Computed values

Calculations on MgLaRh4 (F-43m, cubic) with PBEsol+DMFT yield a calculated E_gap of 0.00 eV.